At the DFT-LDA level, Mo2ZrTiO8 (No. 21) shows a DOS near EF (about ±0.4 eV) of 0.509 states/eV per atom, a spin polarization near EF of 46.30 % and a maximum local spin moment of 1.237 μB.
At the DFT (PBE) level, rock-salt caesium chloride (remark: doubtful: it includes the strain energy of another functional's geometry) shows an E_f of -2.00 eV per atom. When CsCl (Pm-3m) is measured, the formation enthalpy is -443.04 kJ/mol (298 K).